Calculated properties

| compound | space group | method | result | experimental value |
|---|---|---|---|---|
| Br₅MnTl₂ | Cm, monoclinic | r2SCAN+U+rVV10 shifted to the HSE06 gap | refractive index at 589 nm (along b) 1.54; refractive index at 589 nm (along c) 1.68; refractive index at 589 nm (perpendicular to the bc plane) 1.88 | - |
| MnPtF6 | R-3 | r2SCAN+U shifted to the HSE06 gap | refractive index at 589 nm (across c) 1.86; refractive index at 589 nm (along c) 1.93 | - |
| KPb2InCl6 | R3 | r2SCAN+rVV10 shifted to the HSE06 gap | refractive index at 589 nm (across c) 2.07; refractive index at 589 nm (along c) 2.08 | - |
| TbAg(C₂O₄)(SO₄)·H₂O | C2/m, monoclinic | r2SCAN+rVV10 shifted to the HSE06 gap | refractive index at 589 nm (along b) 1.66; refractive index at 589 nm (at 19° from c) 1.66; refractive index at 589 nm (at 45° from a) 1.80 | - |
| bismuth(III) arsenate (BiAsO₄) | Pmn2₁, orthorhombic | r2SCAN shifted to the HSE06 gap | refractive index at 589 nm (along a) 2.09; refractive index at 589 nm (along b) 2.11; refractive index at 589 nm (along c) 2.11 | BiAsO4 (β, I41/a): refractive index 2.2 (at 589 nm, only one index listed) |
| C₂H₁₈N₁₈ | P1̄, triclinic | r2SCAN+rVV10 shifted to the HSE06 gap | refractive index at 589 nm (at 44° from a) 1.55; refractive index at 589 nm (at 45° from b) 1.73; refractive index at 589 nm (at 46° from a) 2.12 | - |
| Rb₂S₄Te | C2/m, monoclinic | r2SCAN+rVV10 shifted to the HSE06 gap | refractive index at 589 nm (nearly perpendicular to the bc plane) 2.22; refractive index at 589 nm (along b) 3.03; refractive index at 589 nm (at 7° from c) 3.25 | - |
| CoO₁₄S₂Tb₂Te₂ | P1̄, triclinic | r2SCAN+U shifted to the HSE06 gap | refractive index at 589 nm (at 30° from c) 1.79; refractive index at 589 nm (at 55° from b) 1.86; refractive index at 589 nm (at 23° from a) 1.88 | - |
| FrS₂Y | P6₃/mmc, hexagonal | r2SCAN+rVV10 shifted to the HSE06 gap | refractive index at 589 nm (across c) 2.33; refractive index at 589 nm (along c) 2.29 | - |
| O₆RuScTi | P3̄1c, trigonal | r2SCAN shifted to the HSE06 gap | refractive index at 589 nm (across c) 2.82; refractive index at 589 nm (along c) 2.57 | - |
| PuH2Cl8 | P-1 | r2SCAN+rVV10 shifted to the HSE06 gap | refractive index at 589 nm (at 9° from b) 2.12; refractive index at 589 nm (at 29° from a) 2.72; refractive index at 589 nm (at 45° from c) 2.77 | - |
| CaI₃Rb | Cmcm, orthorhombic | r2SCAN+rVV10 shifted to the HSE06 gap | refractive index at 589 nm (along a) 1.92; refractive index at 589 nm (along b) 1.91; refractive index at 589 nm (along c) 1.92 | - |